Computed values

Formula  Space group  System  Functional  Remark  Calculated bandgap energy [eV]
KClF₂  P6₃/mmc  -  DD-r²SCANH  -  8.75
Pt₉Cd₂In  P3̄m1  -  HSEsol+SOC  -  0.00
CaHfSb₂  Cm  -  r²SCAN+rVV10  -  0.00
Li₆YLuAs₄  C2/m  (100)-plane biaxial strain: +1%  vdW-DF-cx  doubtful: the gap is so narrow that the bands may be crossed or inverted  0.11